Computed values

(101) surface of α-cristobalite SiO2 with 4.9 Q³ silanols/nm², band of the Si-O stretch of OH bonded to Si (mixed with the motion of the slab's own bonds; the higher in wavenumber of 2 such; one mode per cell) at the reacting site after the step Ge-O-H* + HfCl4 → Ge-O-HfCl3* + HCl (earlier: GeCl4 binds at O-H and loses Cl as HCl, then H2O replaces the grafted group's Cl with OH, releasing HCl (three times)), cell area 1.6 nm² by DFT (PBEsol) (remark: the product may have lower forms) => mean bond length ⟨r⟩ of the stretching bonds 1.620 Å